La4CSeS2 [P2/m] was studied in r2SCAN meta-GGA, where its avg. NN distance at the La site (6 neighbors) equals 2.946 Å.